Computed values

With r²SCAN+rVV10, we obtain for the (112̄) B₈O₃S₆ surface (space group C2) a surface formation energy of 0.55 J/m^2.
Calculations on the (111) CeSiC₂ surface (space group I4̄2d) with r²SCAN yield a surface formation energy of 1.42 J/m^2.
With r²SCAN, we obtain for K₂CuMn₂(SH)S₃ (space group Cm) a net magnetic moment μ of 0.00 μB per atom.
Calculations on MgMnScO4 (space group P2/m) with r²SCAN+U yield a net magnetic moment μ of 0.00 μB per atom.
With r²SCAN, we obtain for the (102) NaAlPo₂ surface (space group I4̄2d) a surface formation energy of 0.28 J/m^2.
Calculations on Zn₃MoO₅ (space group P6₃/mmc) with r²SCAN yield an enthalpy of formation of -1.53 eV per atom.
Calculations on VCu (space group Cmmm) with r²SCAN yield a crystallographic density Dx of 7.69 g/cm^3, a formation energy ΔEcp relative to the most competing phases of 21 meV atom⁻¹, an E_coh per atom of 4.26 eV per atom and a total DOS at the Fermi energy of 0.81 per eV per atom.
Calculations on Ti₉N (space group R3̄m) (u: 3.7, double counting: fixed, bands: pbesol, kelvin: 600) with PBEsol+DMFT at 600 K with U = 3.7 eV and a fixed double counting yield a smaller of the magnetic-ion shares of the valence and conduction band edge states in DMFT, taken as 0 when no gap exists or a wide band sets it of 0.00 %.